chalcopyrite ZnGeP2 [I-42d], Sn substituting for Ge, 1 in 16 by MS1 (remark: doubtful: it includes the strain energy of another functional's geometry) -> substitution energy E$_{sub}$ 0.3 eV
BCa$_{3}$Ir$_{2}$ [C2/c, #15], neutral calcium vacancy (V$_{Ca}$) (3-fold site), pure-element reservoirs, 24-atom supercell by r2SCAN meta-GGA -> E$_{f}$ 2.1 eV
G-phase Al$_{16}$Ni$_{7}$Ti$_{6}$, neutral nickel vacancy (V$_{Ni}$) (site 2 of 2), pure-element reservoirs, 29-atom supercell by PET-OMat-S (machine-learned potential) -> E$_{f}$ 2.5 eV
TaRh2 [C2/m] by optPBE-vdW -> V/N 15 Å^3/atom
Sc3IrO6 [R-3], neutral Ir vacancy (site 1 of 2), 40-atom cell by r2SCAN meta-GGA -> largest on-site spin moment 0.603 μB
NbWMo2 [P4/mmm], neutral Mo-on-Nb antisite, 32-atom cell by HSE06 hybrid DFT -> near-Fermi-level density of states (DOS, window half-width ≈ 0.4 eV) 0.388 states/eV per atom
CaIn$_{3}$Sc$_{2}$(101) surface [P4/mmm, #123], 13.6 Å thick film by HSE12s (remark: doubtful: it includes the strain energy of another functional's geometry) -> γ$_{surf}$ 1.0 J/m^2
HfSe$_{4}$Ta [P-3m1, #164], neutral tantalum-on-hafnium antisite defect (Ta$_{Hf}$), pure-element reservoirs, 36-atom supercell by r2SCAN+D3(BJ) -> E$_{f}$ 2.1 eV
AcCsS$_{2}$(11-20) surface [R3m, #160], 6.6 Å thick film by mBEEF -> CBM depth below vacuum 1.7 eV
ordered TiIrCoGa$_{0.5}$Al$_{0.5}$ [P-4m2, #115], manganese-on-titanium substitution (Mn$_{Ti}$) (site 1 of 2), substitution level 1/8 by GGA-PBEsol -> substitution energy E$_{sub}$ 1.4 eV
Al$_{4}$AsIn$_{3}$P$_{6}$ [Cm, #8], neutral indium vacancy (V$_{In}$) (site 3 of 3), calculated in a cell of 42 atoms by DD-r2SCANH -> calculated largest energy gap near the Fermi level 1.128 eV, largest on-site spin moment 0.338 μB
Ni$_{3}$Pt$_{4}$W$_{2}$, (100) film, approximately 8 Å thick, indexed in the ordered unit cell, with Pd on the outermost Ni sites by HSE03 -> electron work function 4.3 eV